Formula, Space group, Case, Theory, Remark, Result
Ga1 Pt6 Ta1, #123, -, WC, -, density of states within about 0.2 eV of the Fermi level 0.207 states/eV per atom
Th3P4-type La3Te4, -, -, vdW-DF2, doubtful: it includes the strain energy of another functional's geometry, formation energy -1.5 eV per atom
Al12 Co1 Ni1, #2, "+2.4% strain along the [001] axis, no transverse cell relaxation", LAK, -, calculated band gap 0.0 eV
CH7Ga3O, #2, "(010)-plane biaxial strain: -3.6%, cell clamped out of plane", rVV10, -, mean distance to the nearest neighbour 1.504 Å; shortest distance from Ga to its first shell of neighbours 1.548 Å; longest distance from Ga to its first shell of neighbours 1.763 Å
Pd5 Ti2 Zr1, #139, -, DFT-HSE06, -, density of states within about 0.4 eV of the Fermi level 0.457 states/eV per atom
Ir4 S3 Sb4 Se1, #146, -, DFT-r2SCAN, -, calculated band gap 1.6 eV
Ba3LaTa4Ir4, I4mm, -, PET-MAD-S 1.6 (machine-learned potential), -, shear modulus (Hill average) 25.42 GPa; Young's modulus (Hill average) 63.34 GPa; elastic constant C11 136.8 GPa; elastic constant C12 57.82 GPa; elastic constant C13 17.68 GPa; elastic constant C33 30.41 GPa
CrB-type NbB, Cmcm, +2.25% biaxial strain in the (001) plane, DFT-r2SCAN, -, longest distance from B to its first shell of neighbours 1.860 Å; strain normal to the (001) plane -1.154 %